## underdense amorphous InGaZnO$_4$ of density 4.75 g/cm³, O atom (bonded to 1 In and 2 Zn; to 2 In and 2 Zn without the defect; 2.21 Å from the defect) at interstitial H (charge -1; as a hydroxyl; nearest metals In at 2.5 Å, Zn at 2.6 Å, In at 2.8 Å, Zn at 2.8 Å and Zn at 2.8 Å)
r2SCAN results
remark: not checked against measurements; a learned potential made the glass; metals trap two of the electrons, and in HSE06 such forms are almost never as stable as charge +1; includes a lasting rearrangement of the glass; without the cell's charged background, about 0.2 eV higher per unit of positive charge; with the core hole its sign may differ
initial-state O 1s binding-energy shift (relative to its element's mean in the defect-free film): 0.29 eV
initial-state O 1s binding-energy shift (relative to the same atom without the defect): 0.10 eV